DFT results

When the surface reaction CH$_3$CHC* → CH$_2$CHC* + H* on the Si-terminated PtSi(011) surface (axes b < a < c) is calculated with rev-vdW-DF2 (remark: this method missed its lab check; the surface itself rearranges), the activation barrier from the adsorbed reactant is 0.88 eV. We ran ωB97M-V/C-PCM//B3LYP-D4 on the aqueous SiCl$_2$(OH)-Cl + HF reaction (Si-Cl cleavage) (3 further explicit waters, etchant at 1 mol/L, associative path) (remark: this method missed its lab check) and found that its Gibbs energy barrier at 25 °C (largest rise from the reactants or any minimum reached first) is 49.7 kJ/mol and its log10 of the Eyring rate per bond in s⁻¹ (25 °C, 1 mol/L of etchant) is 4.1.